transition-state theory on optB88-vdW//r2SCAN+rVV10 run on amorphous HfO2 with 6.7 OH per nm², dimethylbis(methylcyclopentadienyl)hafnium adsorbed on a full inhibitor layer of acetylacetone (enol) (bound by Hacac + OH* → C5H7O2* + H2O; 3.3 per nm²), less one molecule per cell,, 1.19 nm² cell (remark: not checked against measurements; one patch of a glass that a learned potential made; with estimated vibrations) finished: activation energy of non-dissociative desorption at 250 °C (Arrhenius) = 0.83 eV, log10(k_des/s⁻¹) for molecular desorption at 150 °C = 8.4, log10(k_des/s⁻¹) for molecular desorption at 250 °C = 10.3, log10(k_des/s⁻¹) for molecular desorption at 350 °C = 11.6